hexagonal CoAl3 (space group No. 194), +1.5% uniaxial strain along [0001]
functional: MEAM (force field)
strain-induced change in total energy: 1.755 meV atom⁻¹
uniaxial tensile stress (negative in compression): 2.575 GPa